DFT results

PET-OMat-S (machine-learned potential) run on O8SbV2Y (I-4m2, tetragonal) finished: lowest optical phonon at the zone centre (negative if imaginary) = -86.86 cm⁻¹
r2SCAN+D3(BJ) run on AlS3Si (P-31m, trigonal), on the lattice of InSiS3 finished: lowest optical phonon at the zone centre (negative if imaginary) = 133.6 cm⁻¹
GGA-PBEsol run on LiRbSe2Zn (I-4m2, tetragonal) finished: lowest optical phonon at the zone centre (negative if imaginary) = 63.03 cm⁻¹, mean electronic relative permittivity = 5.271, mean lattice thermal conductivity at 300 K = 2.035 W/(m K), lattice thermal conductivity across the c axis at 300 K = 2.552 W/(m K), lattice thermal conductivity along the c axis at 300 K = 1.001 W/(m K), mean lattice thermal conductivity at 300 K with a single isotope of each element = 2.084 W/(m K)
GGA-PBEsol run on Al3LiTi2 (Cmmm, orthorhombic) finished: lowest optical phonon at the zone centre (negative if imaginary) = 180.9 cm⁻¹, electron-phonon coupling constant λ = 0.195, electrons' mean free path at 300 K = 9.564 nm
r²SCAN run on Al2B2GaSb5 (R3m, rhombohedral) finished: lowest optical phonon at the zone centre (negative if imaginary) = 40.00 cm⁻¹
MACE-MPA-0 (machine-learned potential) run on As4B3In (Cm, monoclinic) finished: lowest optical phonon at the zone centre (negative if imaginary) = 55.64 cm⁻¹
GGA-PBEsol run on HfMgN4Sc2 (P2/m, monoclinic), +1% uniaxial strain along [100] finished: lowest optical phonon at the zone centre (negative if imaginary) = 125.9 cm⁻¹
PET-MAD-S 1.6 (machine-learned potential) run on MgInCu (P4/nmm) finished: lowest optical phonon at the zone centre (negative if imaginary) = 30.95 cm⁻¹
r²SCAN run on Cs2PdSe2 (Immm, orthorhombic) finished: lowest optical phonon at the zone centre (negative if imaginary) = 41.91 cm⁻¹, mean lattice thermal conductivity at 300 K = 2.121 W/(m K), mean lattice thermal conductivity at 300 K with a single isotope of each element = 2.136 W/(m K)
GGA-PBEsol run on Cu2HfMgTe4 (I-42m, tetragonal), -3% biaxial strain in the (001) plane finished: lowest optical phonon at the zone centre (negative if imaginary) = 35.10 cm⁻¹
GGA-PBEsol run on AlBGa2N4 (R3m, rhombohedral) finished: lowest optical phonon at the zone centre (negative if imaginary) = 102.7 cm⁻¹, mean electronic relative permittivity = 5.380, long-wavelength refractive index (mean over directions) = 2.320, birefringence (extraordinary less ordinary index) = -0.011
GGA-PBEsol run on InGa4As5 (R3m) finished: lowest optical phonon at the zone centre (negative if imaginary) = 36.74 cm⁻¹
GGA-PBEsol run on cooperite (PtS) finished: lowest optical phonon at the zone centre (negative if imaginary) = 107.6 cm⁻¹, mean lattice thermal conductivity at 300 K = 60.03 W/(m K), lattice thermal conductivity across the c axis at 300 K = 60.42 W/(m K), lattice thermal conductivity along the c axis at 300 K = 59.26 W/(m K), mean lattice thermal conductivity at 300 K with a single isotope of each element = 62.44 W/(m K)
r²SCAN run on CdO6Ta2 (C2/m, monoclinic) finished: lowest optical phonon at the zone centre (negative if imaginary) = 83.77 cm⁻¹, mean electronic relative permittivity = 4.127, long-wavelength refractive index (mean over directions) = 2.031
HSE06+D3 run on S3Zr (P21/m, monoclinic), +1% uniaxial strain along [100] finished: lowest optical phonon at the zone centre (negative if imaginary) = 77.51 cm⁻¹
HISS run on Ca2Pd3Si (R-3m, rhombohedral), +2% biaxial strain in the (11-20) plane finished: lowest optical phonon at the zone centre (negative if imaginary) = 72.17 cm⁻¹
EAM (force field) run on MoPdTi4 (P4/mmm, tetragonal) finished: lowest optical phonon at the zone centre (negative if imaginary) = 103.6 cm⁻¹
PBEsol+D3(BJ) run on SiP (R-3m) finished: lowest optical phonon at the zone centre (negative if imaginary) = 102.6 cm⁻¹
HSE run on AgIr2Sc3 (P4/mmm, tetragonal) finished: lowest optical phonon at the zone centre (negative if imaginary) = 77.69 cm⁻¹
PET-OMat-S (machine-learned potential) run on TaNi (P4/nmm) finished: lowest optical phonon at the zone centre (negative if imaginary) = 136.1 cm⁻¹
GGA-PBEsol run on D019 Ir3Mo, -1.2% biaxial strain in the (11-20) plane finished: lowest optical phonon at the zone centre (negative if imaginary) = 106.1 cm⁻¹
GGA-PBEsol run on ordered Zr0.5Ti0.5O2 (C2, monoclinic), +1.5% biaxial strain in the (001) plane finished: lowest optical phonon at the zone centre (negative if imaginary) = 129.9 cm⁻¹
EAM (force field) run on Pd4NiAu (P4/mmm) finished: lowest optical phonon at the zone centre (negative if imaginary) = 58.76 cm⁻¹
GGA-PBEsol run on O6Os2Sr (P-31m, trigonal) finished: lowest optical phonon at the zone centre (negative if imaginary) = 103.3 cm⁻¹